First-principles data

PBEsol run on single Ta adatom on 1.5% biaxially tensile-strained Pt(111) finished: nearest-neighbor Pt distance at the lowest-energy site = 2.36 Å, adsorption height at the most stable site, measured from the clean surface's topmost atom = 1.57 Å, Bader partial charge at the energetically preferred site = 1.34 e, absolute value of the Hirshfeld-projected spin moment on the adatom, most stable site = 0.00 Bohr magnetons, hcp−fcc hollow-site energy difference = 0.054 eV